{"compound": "Lu2GaAlO6", "space_group": "R3", "method": "PBEsol", "formation energy [eV per atom]": -3.1}
{"compound": "PbSn4S5", "space_group": "I4/mmm", "method": "PET-OMAD-S (machine-learned potential)", "bulk modulus [GPa]": 60}
{"compound": "CuNiSe2S2", "space_group": "P2/m, no. 10", "method": "PBEsol", "volume [Å³ per atom]": 17}
{"compound": "Al2CuAg", "space_group": "Cm, no. 8", "system": "+1.6% uniaxial strain along [001], other dimensions held", "method": "vdW-DF", "density of states within about 0.2 eV of the Fermi level [states/eV per atom]": 0.342, "mean Fermi velocity [10⁵ m/s]": 10.15}
{"compound": "Al4P2AsSb", "space_group": "R3m, no. 160", "method": "GFN1-xTB (tight binding)", "elastic constant C44 [GPa]": 7.34, "Poisson's ratio (Hill average)": 0.389, "Vickers hardness (empirical estimate) [GPa]": 2.522, "longitudinal speed of sound in a polycrystal [km/s]": 5.170, "transverse speed of sound in a polycrystal [km/s]": 2.207, "elastic Debye temperature [K]": 264.3}
{"compound": "PdPt3Fe4", "space_group": "Cmmm, no. 65", "method": "RPBE", "magnetic moment [μB per atom]": 1.7}
{"compound": "Sn5Ge7", "space_group": "C2, no. 5", "method": "r2SCAN", "shortest distance from Sn to its first shell of neighbours [Å]": 2.669, "longest distance from Sn to its first shell of neighbours [Å]": 2.881}
{"compound": "trigonal Mg3As2", "method": "PBEsol", "formation energy [eV per atom]": -0.6, "experimental value": "Mg3As2 (phase not stated): formation enthalpy -88.8 kcal/mol (298 K)"}
{"compound": "Ta2SrNaO6", "space_group": "Cmmm, no. 65", "method": "PBE", "density of states within about 0.2 eV of the Fermi level [states/eV per atom]": 0.174}
{"compound": "NaLaZr2O6", "space_group": "Imm2", "system": "+3.6% biaxial strain in the (001) plane, other dimensions held", "method": "PBEsol", "mean distance to the nearest neighbour [Å]": 2.178, "shortest distance from La to its first shell of neighbours [Å]": 2.393, "longest distance from La to its first shell of neighbours [Å]": 2.479}
{"compound": "NiNbSi", "space_group": "F-43m, no. 216", "system": "at 1.5 GPa", "method": "PET-OMAD-S (machine-learned potential)", "volume [Å³ per atom]": 15}
{"compound": "VWO4", "space_group": "Cmmm, no. 65", "system": "at 8 GPa", "method": "SCAN", "density of states within about 0.2 eV of the Fermi level [states/eV per atom]": 0.532}